First-principles data

TaMo2N3 [R32]
functional: RPBE
mean density of states in a window of roughly ±0.4 eV centred on E_F: 0.522 states/eV per atom
energy of mixing ΔE_mix (reference states: MoN and TaN, both in space group P-6m2): -2.487 meV/atom

TaTiZnSi [Fmmm]
functional: DFT (PBEsol)
mean density of states in a window of roughly ±0.4 eV centred on E_F: 0.559 states/eV per atom